Computed values

Formula  Case  Theory  Remark  Result
aqueous oxidation of the Si-H bond of Si(SiH3)3-H (a cluster model of silicon) by H2O2 with HCl  3 extra waters included explicitly, relative to the preassociated etchant at 1 M, single-step oxidation path  ωB97M-V/SMD//B3LYP-D4  this method missed its lab check; probably too high, as this functional overestimates saddles with a long O-O bond  Gibbs energy barrier at 25 °C (largest rise from the reactants or any minimum reached first) 139.1 kJ/mol; log10 of the Eyring rate per bond in s⁻¹ (25 °C, 1 mol/L of preassociated etchant) -11.6
In–N bond cleavage in In(OH)₂(H₂O)-NHIn(OH)₂(H₂O) (a cluster model of InN) by HF₂⁻ in aqueous solution  explicit solvation by 3 further H2O, 1 mol dm⁻³ etchant, mechanism in which the metal first coordinates the new ligand  PBE0-D3(BJ)/SMD//B3LYP-D4  this method missed its lab check; the metal has fewer neighbors than in many solids, so may react far more easily than its film; the metal may hold too few waters; ωB97M-V's barriers on metals are below measured ones; forms with a further bridge, which can be much lower, were left out  Gibbs energy barrier at 25 °C (largest rise from the reactants or any minimum reached first) 70.6 kJ/mol; log10 of the Eyring rate per bond in s⁻¹ (25 °C, 1 mol/L of etchant) 0.4
aqueous cleavage of the Sn-O bond of Sn(OH)3-OSi(OH)3 (a cluster model of a silicate of Sn) by acid hydrolysis with H3O⁺  microsolvated by 3 additional H2O, c(etchant) = 1 mol/L, bond hydrolysis  ωB97M-V/SMD//B3LYP-D4  this method missed its lab check; the metal has fewer neighbors than in many solids, so may react far more easily than its film; the metal may hold too few waters; ωB97M-V's barriers on metals are below measured ones; forms with a further bridge, which can be much lower, were left out  Gibbs energy barrier at 25 °C (largest rise from the reactants or any minimum reached first) 45.2 kJ/mol; log10 of the Eyring rate per bond in s⁻¹ (25 °C, 1 mol/L of etchant) 4.9
the aqueous cleavage of the Si-Si bond of Si(SiH3)(PH2)(OH)-SiH3 (a cluster model of silicon with phosphorus) by OH⁻  3 further explicit waters, etchant at 1 mol/L, associative path  ωB97M-V/SMD//B3LYP-D4  this method missed its lab check  Gibbs energy barrier at 25 °C (largest rise from the reactants or any minimum reached first) 58.1 kJ/mol; log10 of the Eyring rate per bond in s⁻¹ (25 °C, 1 mol/L of etchant) 2.6; log10 of the second-order Eyring rate constant per bond in L mol⁻¹ s⁻¹ (25 °C, dilute limit) 5.7
F⁻-induced Si-O bond rupture with NH₄⁺ present in the Si(OH)₃-OSiH₃ cluster model of SiO₂ in aqueous media  3 extra explicit H2O, [preassociated etchant] = 1 M, associative mechanism  PBE0-D3(BJ)/SMD//B3LYP-D4  this method missed its lab check  Gibbs energy barrier at 25 °C (largest rise from the reactants or any minimum reached first) 60.4 kJ/mol; log10 of the Eyring rate per bond in s⁻¹ (25 °C, 1 mol/L of preassociated etchant) 2.2
Hf–O bond cleavage in Hf(OH)₂F-OHf(OH)₃ (a cluster model of HfO₂) by OH⁻ in aqueous solution  microsolvated by 3 additional H2O, c(etchant) = 1 mol/L, bond hydrolysis  ωB97M-V/C-PCM//B3LYP-D4  this method missed its lab check; the metal has fewer neighbors than in many solids, so may react far more easily than its film; the metal may hold too few waters; ωB97M-V's barriers on metals are below measured ones; forms with a further bridge, which can be much lower, were left out  Gibbs energy barrier at 25 °C (largest rise from the reactants or any minimum reached first) 62.9 kJ/mol; log10 of the Eyring rate per bond in s⁻¹ (25 °C, 1 mol/L of etchant) 1.8
the aqueous cleavage of the Si-Ge bond of Si(GeH3)(OH)2-GeH3 (a cluster model of SiGe) by F⁻  3 further explicit waters, etchant at 1 mol/L, associative path  ωB97M-V/SMD//B3LYP-D4  this method missed its lab check; ωB97M-V's barriers for Ge and SiGe are far above those from measured etch rates  Gibbs energy barrier at 25 °C (largest rise from the reactants or any minimum reached first) 41.2 kJ/mol; log10 of the Eyring rate per bond in s⁻¹ (25 °C, 1 mol/L of etchant) 5.6; log10 of the second-order Eyring rate constant per bond in L mol⁻¹ s⁻¹ (25 °C, dilute limit) 5.6
oxidative attack of H₂O₂ together with HF on the Si–Si bond of the silicon model cluster Si(SiH₃)F₂-SiH₃ in water  3 more explicit waters, c(etchant) = 1 mol/L, etchant preassembled, oxidation in multiple steps  PBE0-D3(BJ)/SMD//B3LYP-D4  this method missed its lab check  Gibbs energy barrier at 25 °C (largest rise from the reactants or any minimum reached first) 55.4 kJ/mol; log10 of the Eyring rate per bond in s⁻¹ (25 °C, 1 mol/L of preassociated etchant) 3.1
the aqueous cleavage of the Si-C bond of Si(OH)F2-CH3 (a cluster model of a low-k organosilicate) by HF2⁻  3 further explicit waters, etchant at 1 mol/L, associative path  LC-ωPBE-D3(BJ)/SMD//B3LYP-D4  this method missed its lab check; B3LYP-D4 and ωB97M-V disagree, so the saddle may be misplaced  Gibbs energy barrier at 25 °C (largest rise from the reactants or any minimum reached first) 132.7 kJ/mol; log10 of the Eyring rate per bond in s⁻¹ (25 °C, 1 mol/L of etchant) -10.5
aqueous-phase Zn–O bond scission by HCl in the Zn(OH)(H₂O)₂–OIn(OH)₂(H₂O) cluster model of In-, Ga-, Zn- or Sn-based oxides (IGZO, ITO, etc.)  reactants plus 3 explicit H2O, preformed etchant complex conc. 1 M, incoming group attaches to the metal first  ωB97M-V/C-PCM//B3LYP-D4  this method missed its lab check; the metal has fewer neighbors than in many solids, so may react far more easily than its film; the metal may hold too few waters; ωB97M-V's barriers on metals are below measured ones; forms with a further bridge, which can be much lower, were left out  Gibbs energy barrier at 25 °C (largest rise from the reactants or any minimum reached first) 22.7 kJ/mol; log10 of the Eyring rate per bond in s⁻¹ (25 °C, 1 mol/L of preassociated etchant) 8.8
aqueous cleavage of the Si-C bond of Si(OH)3-CH2NH2 (a cluster model of a low-k film, as made or after a plasma) by acid hydrolysis with H3O⁺  3 added explicit waters, c(etchant) = 1 mol/L, along the associative path  LC-ωPBE-D3(BJ)/SMD//B3LYP-D4  this method missed its lab check  Gibbs energy barrier at 25 °C (largest rise from the reactants or any minimum reached first) 167.0 kJ/mol; log10 of the Eyring rate per bond in s⁻¹ (25 °C, 1 mol/L of etchant) -16.5
hydrolysis of the Si–H bond of the silicon cluster model SiH(SiH₃)₂-H in water  microsolvated by 4 additional waters, in pure water, direct adduct-free channel, not the lowest channel located  LC-ωPBE-D3(BJ)/SMD//B3LYP-D4  this method missed its lab check  Gibbs energy barrier at 25 °C (largest rise from the reactants or any minimum reached first) 127.2 kJ/mol
aqueous cleavage of the Si-Si bond of SiH-Si across the dimer of a nine-atom cage cut from Si(100) and capped with H (a cluster model of silicon) by F⁻  explicit solvation by 3 further H2O, 1 mol dm⁻³ etchant, associative mechanism as an alternative to the lowest route found  LC-ωPBE-D3(BJ)/SMD//B3LYP-D4  this method missed its lab check; rough, as a constrained structure stands in for a saddle  Gibbs energy barrier at 25 °C (largest rise from the reactants or any minimum reached first) 101.5 kJ/mol
Si–N bond scission in aqueous Si(OH)₃-NHBH₂, a molecular model of SiBN, by H2O with the aid of H₃PO₄  3 additional explicit water molecules, 1 M etchant, direct pathway without adduct formation  ωB97M-V/SMD//B3LYP-D4  this method missed its lab check; ωB97M-V's Si-N barriers are far below those from measured etch rates  Gibbs energy barrier at 25 °C (largest rise from the reactants or any minimum reached first) 93.0 kJ/mol; log10 of the Eyring rate per bond in s⁻¹ (25 °C, 1 mol/L of etchant) -3.5; log10 of the second-order Eyring rate constant per bond in L mol⁻¹ s⁻¹ (25 °C, dilute limit) -3.5
OH⁻ attack in aqueous solution that breaks the Si–Si bond of Si(OH)₂-Si on a (100)-type edge of a ten-atom silicon cage passivated with hydrogen  3 added explicit waters, c(etchant) = 1 mol/L, along the associative path  r2SCAN-D4/SMD//B3LYP-D4  this method missed its lab check  Gibbs energy barrier at 25 °C (largest rise from the reactants or any minimum reached first) 62.6 kJ/mol; log10 of the Eyring rate per bond in s⁻¹ (25 °C, 1 mol/L of etchant) 1.8
the aqueous cleavage of the Si-O bond of Si(OH)3-OPO(OH)2 (a cluster model of phosphosilicate glass) by HF  3 further explicit waters, etchant at 1 mol/L, an alternative to the lowest path found, associative path  LC-ωPBE-D3(BJ)/SMD//B3LYP-D4  this method missed its lab check  Gibbs energy barrier at 25 °C (largest rise from the reactants or any minimum reached first) 43.5 kJ/mol
Si–O bond cleavage in Si(OH)₃-OSi(OH)₃ (a cluster model of SiO₂) by OH⁻ in aqueous solution  explicit solvation by 6 further H2O, 1 mol dm⁻³ etchant, associative mechanism as an alternative to the lowest route found  ωB97M-V/SMD//B3LYP-D4  this method missed its lab check  Gibbs energy barrier at 25 °C (largest rise from the reactants or any minimum reached first) 68.2 kJ/mol
aqueous cleavage of the Si-N bond of Si(NHSiH3)2F-NHSiH3 (a cluster model of silicon nitride) by water (helped by NH4⁺)  explicit solvation by 3 further H2O, 1 mol dm⁻³ etchant, associative mechanism as an alternative to the lowest route found  LC-ωPBE-D3(BJ)/SMD//B3LYP-D4  this method missed its lab check; ωB97M-V's Si-N barriers are far below those from measured etch rates  Gibbs energy barrier at 25 °C (largest rise from the reactants or any minimum reached first) 69.2 kJ/mol
oxidation of the Si-Ge bond in the SiGe cluster model SiF₃-GeH₃ by aqueous peracetic acid  3 addl. explicit H2O, 1 M etchant, alt. path (not lowest found), stepwise oxidation  LC-ωPBE-D3(BJ)/SMD//B3LYP-D4  this method missed its lab check; ωB97M-V's barriers for Ge and SiGe are far above those from measured etch rates  Gibbs energy barrier at 25 °C (largest rise from the reactants or any minimum reached first) 64.7 kJ/mol
aqueous cleavage of the Si-Si bond of Si(BH3⁻)(SiH3)(OH)-SiH3 (a cluster model of silicon with boron) by HF  explicit solvation by 3 further H2O, 1 mol dm⁻³ etchant, associative mechanism as an alternative to the lowest route found  PBE0-D3(BJ)/SMD//B3LYP-D4  this method missed its lab check  Gibbs energy barrier at 25 °C (largest rise from the reactants or any minimum reached first) 104.7 kJ/mol
Ge–O bond cleavage in GeCl₂(OH)-OGeH₃ (a cluster model of GeO₂) by HF₂⁻ in aqueous solution  explicit solvation by 3 further H2O, 1 mol dm⁻³ etchant, associative mechanism as an alternative to the lowest route found  PBE0-D3(BJ)/SMD//B3LYP-D4  this method missed its lab check  Gibbs energy barrier at 25 °C (largest rise from the reactants or any minimum reached first) 40.3 kJ/mol
HF-induced Si–N bond scission at the SiF₂-NH unit of the silicon nitride model ring SiF₂NH(SiH₂NH)₂ in water  explicit solvation by 3 further H2O, 1 mol dm⁻³ etchant, associative mechanism as an alternative to the lowest route found  r2SCAN-D4/SMD//B3LYP-D4  this method missed its lab check; ωB97M-V's Si-N barriers are far below those from measured etch rates  Gibbs energy barrier at 25 °C (largest rise from the reactants or any minimum reached first) 52.7 kJ/mol
the aqueous cleavage of the Si-O bond of Si(OH)3-OSi(OH)F2 (a cluster model of SiO2) by acid hydrolysis with H3O⁺  3 further explicit waters, etchant at 1 mol/L, associative path  ωB97M-V/C-PCM//B3LYP-D4  this method missed its lab check; probably too high, as the hydronium must stay beside the bond  Gibbs energy barrier at 25 °C (largest rise from the reactants or any minimum reached first) 86.8 kJ/mol; log10 of the Eyring rate per bond in s⁻¹ (25 °C, 1 mol/L of etchant) -2.4
the aqueous cleavage of the B-O bond of B(OH)2-OSi(OH)3 (a cluster model of borosilicate glass) by water (helped by H3PO4)  3 further explicit waters, etchant at 1 mol/L, an alternative to the lowest path found, associative path  r2SCAN-D4/SMD//B3LYP-D4  this method missed its lab check  Gibbs energy barrier at 25 °C (largest rise from the reactants or any minimum reached first) 44.8 kJ/mol